Calculated properties

formula  system  method  remark  result
clean Cu(111)  reaction Ru(tmm)(CO)3 → Ru(tmm)(CO)2* + CO* (Ru(tmm)(CO)3 = tricarbonyl(trimethylenemethane)ruthenium) at a full inhibitor layer of (dimethylamino)dimethyl(octyl)silane (bound by SiMe2(nOct)(NMe2) → SiC12H28N* + ½ H2; 1.3 per nm²), 1.48 nm² cell  r²SCAN+rVV10  not checked against measurements; the inhibitors move aside, over an unknown barrier; the top may be a constrained point on the way into the layer  ETS − E(separated reactants) 0.33 eV; transition-state energy difference between the inhibited and uninhibited surfaces (inhibited − uninhibited, each at its best site) 0.95 eV
pristine TiN(100)  reaction Y(MeCp)3 → Y(MeCp)2* + MeCp* (Y(MeCp)3 = tris(methylcyclopentadienyl)yttrium) at a full inhibitor layer of aniline (bound by aniline → C6H6N* + ½ H2; 4.5 per nm²), less one molecule per cell,, 1.78 nm² cell  rev-vdW-DF2//r²SCAN+rVV10  not checked against measurements; a surface atom is drawn up, over an unknown barrier; from a constrained structure, not a true saddle  ETS − E(separated reactants) 6.61 eV; surface reaction barrier starting from the adsorbed state 7.27 eV; transition-state energy difference between the inhibited and uninhibited surfaces (inhibited − uninhibited, each at its best site) 6.98 eV
clean W(110)  reaction MoO2(acac)2 → C10H13MoO6* + H* (by C-H scission; MoO2(acac)2 = bis(acetylacetonato)dioxomolybdenum) at a full inhibitor layer of butanethiol (bound by BuSH → C4H9S* + ½ H2; 6.1 per nm²), less one molecule per cell,, 1.48 nm² cell  optB88-vdW//r²SCAN+rVV10  not checked against measurements; an unconfirmed saddle; the reference layer relaxed to a lower form  ETS − E(separated reactants) 0.43 eV; surface reaction barrier starting from the adsorbed state 1.58 eV; transition-state energy difference between the inhibited and uninhibited surfaces (inhibited − uninhibited, each at its best site) 5.61 eV
amorphous SiO₂ surface with an OH density of 4.1 nm⁻²  reaction [C8H17O3P]H* + HfCl4 → [C8H17O3P]HfCl3* + HCl at a full inhibitor layer of octylphosphonic acid (bound by OctPO3H2 + OH* → PC8H18O3* + H2O; 4.1 per nm²), 1.45 nm² cell  HSE06-D3(BJ)//r²SCAN+rVV10  not checked against measurements; a higher saddle may lie on the way; from a constrained structure, not a true saddle; one patch of a glass that a learned potential made; the slab has a lower form; the top may be a constrained point on the way into the layer  ETS − E(separated reactants) -0.03 eV
amorphous HfO₂ surface with an OH density of 6.7 nm⁻²  reaction HfCl4 → HfCl3* + Cl* at a full inhibitor layer of 1-hexyne (bound by BuCCH + OH* → C6H9* + H2O; 5.0 per nm²), less one molecule per cell,, 1.19 nm² cell  optB88-vdW//r²SCAN+rVV10  not checked against measurements; one patch of a glass that a learned potential made; the top may be a constrained point on the way into the layer  ETS − E(separated reactants) -0.30 eV; transition-state energy difference between the inhibited and uninhibited surfaces (inhibited − uninhibited, each at its best site) 1.70 eV
Si0.5Ge0.5(100), with OH on each dimer's Si and H on its Ge, on alternate sides of the row  reaction O-H* + MoOCl4 → O-MoOCl3* + HCl, 1.22 nm² cell  rev-vdW-DF2//r²SCAN+rVV10  r2SCAN+rVV10 missed its lab check on barriers; one random arrangement of the alloy  ETS − E(separated reactants) -0.86 eV
bare Ru(0001)  reaction HfCp(NMe2)3 → C11H22HfN3* + H* (by C-H scission; HfCp(NMe2)3 = (cyclopentadienyl)tris(dimethylamido)hafnium) at a full inhibitor layer of octylphosphonic acid (bound by OctPO3H2 → PC8H18O3* + ½ H2; 5.7 per nm²), 1.57 nm² cell  rev-vdW-DF2//r²SCAN+rVV10  not checked against measurements; a structure isn't fully relaxed; a surface atom is drawn up, over an unknown barrier; from a constrained structure, not a true saddle  ETS − E(separated reactants) 8.65 eV; surface reaction barrier starting from the adsorbed state 9.08 eV; transition-state energy difference between the inhibited and uninhibited surfaces (inhibited − uninhibited, each at its best site) 10.98 eV
clean Mo(110)  reaction MoO2Br2 → MoO2Br* + Br* at a full inhibitor layer of acetylacetone (enol) (bound by Hacac → C5H7O2* + ½ H2; 3.3 per nm²), 1.54 nm² cell  rev-vdW-DF2//r²SCAN+rVV10  not checked against measurements; from a constrained structure, not a true saddle; the inhibitors move aside, over an unknown barrier; the top may be a constrained point on the way into the layer  ETS − E(separated reactants) 1.54 eV
a-Si₃N₄ surface bearing 4.3 NH₂ groups and 4.3 NH groups per nm²  reaction [C4H10O3Si]H* + MoCl5 → [C4H10O3Si]MoCl4* + HCl at a full inhibitor layer of butyltrihydroxysilane (bound by Si(nBu)(OH)3 + NH2* → SiC4H11O3* + NH3; 3.4 per nm²), 1.16 nm² cell  r²SCAN+rVV10  not checked against measurements; from a constrained structure, not a true saddle; its edge-sharing tetrahedra may be unusually reactive; one patch of a glass that a learned potential made; the slab has a lower form  ETS − E(separated reactants) 0.28 eV
Si(100)-(2×1), with one NH2 and one H on each dimer, and every NH2 on the same side of the row  reaction N-H* + MoCl5 → N-MoCl4* + HCl, 1.18 nm² cell  rev-vdW-DF2//r²SCAN+rVV10  r2SCAN+rVV10 missed its lab check on barriers; a higher saddle may lie on the way; the saddle covers only part of the step; the saddle may be that of another motion  ETS − E(separated reactants) -1.14 eV